First-principles data

crystal; functional; remark; static dielectric constant
Zn₀.₇Sn₀.₃O₁.₃ glass; r2SCAN; a learned potential made the glass; 14.069